First-principles data

Q: What does HSE06+BSE give for SrZrO3 (R3c, #161)?
A: The binding energy of the lowest direct exciton is 0.617 eV and the refractive index at 589 nm with excitons is 2.113.

Q: What does HSE06+BSE give for orthorhombic tridymite (SiO2) (C2221, #20) (+1.6% uniaxial strain along [100], other dimensions held)?
A: The binding energy of the lowest direct exciton is 1.345 eV and the refractive index at 589 nm with excitons is 1.521.
In experiments on unstrained SiO2 (quartz, P3121), the refractive index is 1.553 (at 589.3 nm, 293 K). In experiments on unstrained SiO2 (α-quartz, P3121), the exciton binding energy is 0.6 eV (single crystal, approximate, absorption edge minus first exciton peak).

Task: estimate the HSE06+BSE result for RbCsSc2S4 (P-6m2, #187).
Answer: binding energy of the lowest direct exciton 0.577 eV, energy of the lowest bright exciton 3.016 eV and refractive index at 589 nm with excitons 2.634

Task: estimate the HSE06+BSE result for ScAlO3 (R-3, #148) (on the lattice of GaAlO3).
Answer: binding energy of the lowest direct exciton 0.903 eV, energy of the lowest bright exciton 5.847 eV and refractive index at 589 nm with excitons 2.033